tetragonal SrMo2Si2C (P4/mmm) | r2SCAN | density 5.81 g/cm3 | energy relative to competing phases 71 meV atom⁻¹ | cohesive energy (E_coh) 5.31 eV/atom | DOS(EF) 0.41 per eV per atom
rhombohedral Mg8FeMo15O32 (R-3m) | r²SCAN+U | density 5.43 g/cm3 | energy relative to competing phases 4 meV atom⁻¹
tetragonal CuTi8Sn7F48 (P4/mmm) | r2SCAN | density 3.03 g/cm3 | energy relative to competing phases 53 meV atom⁻¹ | cohesive energy (E_coh) 4.79 eV/atom
monoclinic vanadia (C2/m) | r²SCAN+D4 | density 3.41 g/cm3 | energy relative to competing phases 52 meV atom⁻¹; vs experimental value: V2O5 (Pmmn): density 3.4 g/cm³ (given as relative density)
CsAg2Cd4 (I4/mcm) | r²SCAN+rVV10 | density 7.46 g/cm3 | energy relative to competing phases 51 meV atom⁻¹ | cohesive energy (E_coh) 1.80 eV/atom | DOS(EF) 0.42 per eV per atom
tetragonal KMn5Ge3 (I4/mmm) | r2SCAN | density 5.37 g/cm3 | energy relative to competing phases 87 meV atom⁻¹ | cohesive energy (E_coh) 3.29 eV/atom | DOS(EF) 0.43 per eV per atom
Sc2Ni2In (P4/mbm) | r2SCAN | density 6.33 g/cm3 | energy relative to competing phases 14 meV atom⁻¹ | cohesive energy (E_coh) 4.48 eV/atom | DOS(EF) 0.53 per eV per atom
TlGa2(BO3)3 (C2/c) | r²SCAN+rVV10 | density 6.11 g/cm3 | energy relative to competing phases 25 meV atom⁻¹ | cohesive energy (E_coh) 5.66 eV/atom